compound	space group	theory	energy of mixing from SrCl2 and BaCl2 in the Fm-3m structure [meV/atom]
BaSrCl4	P4/mmm, tetragonal	MS0	7.833